According to PET-OMat-S (machine-learned potential), GaIn5P5As [P3m1] (remark: without LO-TO splitting) has a maximum zone-center phonon frequency (no LO-TO splitting) of 339 cm^-1.
At the RPA@r2SCAN level, Zr2SSe2Te [P3m1] shows a formation enthalpy of -1.4 eV atom⁻¹.
According to r²SCAN, Be2HgCd2S5 [R3m] (remark: without LO-TO splitting) has a maximum zone-center phonon frequency (no LO-TO splitting) of 636 cm^-1.
According to HSE, RuGa2Al6 [P-62m] has a frequency of the lowest Γ-point optical mode (negative values denote imaginary frequencies) of 94.76 cm^-1.
At the r²SCAN level, TiSiC2 [P63mc] shows a K0 of 189 GPa.
At the DFT-LDA level, C15b Ni4YMg shows a density of states within about 0.2 eV of the Fermi energy of 0.823 states/eV per atom.
At the PET-MAD-S 1.6 (machine-learned potential) level, In6AsPS4 [C2/m] shows a formation enthalpy of -0.5 eV atom⁻¹.
According to MACE-MPA-0 (machine-learned potential), VTaZr2N4 [P3m1] has a formation enthalpy of -1.3 eV atom⁻¹.
According to r²SCAN, Sc5InYN7 [R3m] has a formation enthalpy of -1.8 eV atom⁻¹.
At the WC level, MoSiGe [P3212] (remark: doubtful: the gap is so narrow that the bands may be crossed or inverted) shows a calculated band gap of 0.0 eV.
According to SevenNet-0 (machine-learned potential), CdMg3Se4 [Cmmm] has a formation enthalpy of -1.0 eV atom⁻¹.
According to r2SCAN+D3(BJ), Ga2NP [Cm] has a volume per atom of 15 Å3/atom.